Calculated properties

Formula, Symmetry, Theory, Remark, Enthalpy of mixing ΔH_mix from the I41/a end members HfGeO4 and ZrGeO4 [meV per atom]
HfZrGe2O8, I-4, LDA, doubtful: it includes the strain energy of another functional's geometry, 0.082